DFT results

Task: estimate the PBEsol result for a V$_{\mathrm{Pt}}^{0}$ center (site 2 of 3) in intermetallic Pt$_{5}$AgZn$_{6}$ (space group No. 65) (36-atom host supercell).
Answer: electronic density of states near the Fermi level (within about 0.4 eV) 0.234 states/eV per atom